Crystal	Space group	Method	Mean Bader basin volume (Ba) [Å³]	Mean Bader basin volume (Zn) [Å³]	Mean Bader basin volume (In) [Å³]
BaZnIn4 intermetallic	Cmcm, No. 63	DFT (r2SCAN)	27.7	19.7	28.7